First-principles data

[LAK on r2SCAN geometries] amorphous InGaZnO4 (cooled at 3 K/ps), O atom (bonded to 2 In, 1 Ga and 1 Zn; 2.87 Å from the defect) (the higher in coupling of 2 such) at an O vacancy holding one H (charge +1; as H on metal; the missing O was bonded to 2 In and 1 Ga; nearest metals Ga at 1.9 Å, In at 2.0 Å, In at 2.4 Å, Ga at 3.3 Å and Zn at 3.4 Å) (remark: such values missed their lab check; a learned potential made the glass; the sign means little, as η is near 1): ¹⁷O quadrupolar coupling constant C_Q = 2.24 MHz